Calculated properties

formula; space group; case; theory; remark; ΔE_f relative to the most stable W site (Ni-rich limit set by E_f = 0 for a native defect) [eV]; ΔE_f relative to the most stable W site (Al-rich limit set by E_f = 0 for a native defect) [eV]; formation energy relative to the most stable W site, at the midpoint of the chemical potential range [eV]
NiAl; Pm-3m; point defect W_Al; RPBE; not checked against measurements; 0.00; 0.61; 0.00